First-principles data

| formula | symmetry | case | theory | remark | result |
|---|---|---|---|---|---|
| antifluorite lithium telluride | - | - | MACE-MPA-0 (machine-learned potential) | - | polycrystalline longitudinal elastic wave velocity vl 3.955 km/s; S-wave velocity of the polycrystalline material 2.475 km/s; ΘD (elastic) 285.2 K |
| triclinic C₆H₄S₄ | P1̄ | at 1 gigapascals | PET-OMat-S+D3(BJ) (machine-learned potential) | without LO-TO splitting | highest-frequency Γ mode without LO–TO splitting 3175 1/cm |
| orthorhombic ordered ZnGeP₀.₅As₁.₅ | Amm2 | - | DFT (r2SCAN) | - | density ρ 5.006 g/cm^3; mean NN distance 2.383 Å; unit-cell edge length a 7.968 Å; b lattice parameter 7.903 Å; lattice constant c 11.20 Å |
| MnAg5Al | P4/mmm | - | hybrid DFT (HSE06) | - | D(E) averaged from about 0.4 eV below to about 0.4 eV above EF 0.281 states/eV per atom; largest on-site spin moment 4.725 μ_B |